Computed values

Experiment gives Al2S3 (P61) a formation enthalpy of -172.9 kcal/mol (298 K, combustion microbomb calorimetry). Within PBEsol, tetragonal Al2S3 (I4_1md) is found to have a formation energy of -1.04 eV per atom.

Within r2SCAN+SOC, tetragonal AgCu5 (P4/mmm) (remark: doubtful: it includes the strain energy of another functional's geometry) is found to have a formation energy of 0.06 eV per atom.